Simulation summary

crystal & case & functional & remark & result \\
\hline
amorphous SiO$_{2}$ with a surface OH density of 4.1 nm⁻² & O atom (in a molecule with no bond to the surface; bonded to C and Si; one of 4 alike) of intact adsorbed Si(OEt)4, coverage 0.69 × 10¹⁴ cm⁻² & HSE06 ΔSCF on r²SCAN+rVV10 geometries & its lab check passed, but had no case like this; one small patch, and a learned potential made the glass; the surface is metastable, as it has a lower form & O 1s core-electron binding energy (CEBE) from the adsorbate-free substrate's vacuum level on a scale anchored to one measured line 537.91 eV; O 1s chemical shift referenced to the substrate's own O 1s line -0.26 eV \\
bare Ru(0001) & O atom (in CO; bonded to C) of reacted CoCp(CO)2 (split into C6H5CoO (on Ru) and CO (on Ru)), coverage 0.99 per nm² & r²SCAN ΔSCF on r²SCAN+rVV10 geometries & its lab check passed, but had no case like this; other products may be lower & oxygen 1s electron binding energy below the Fermi level after calibration against a single experimental peak 531.81 eV \\